DFT results

Crystal, Space group, System, Method, Shortest interatomic distance d(Al–As) at the highest stress for pairs that were neighbours before straining [Å], Longest Al-As distance at maximum stress among pairs that are neighbours in the undeformed lattice [Å]
aluminium arsenide (AlAs), F-43m, "under uniaxial tension along [110], all other stress components relaxed", r2SCAN, 2.44, 2.74